DFT results

Formula & Space group & Case & Theory & Density of states within about 0.2 eV of the Fermi level [states/eV per atom] \\
\hline
WNi$_3$Zn$_2$ (101) & P4/mmm & 5.1 Å film & PBEsol & 0.798 \\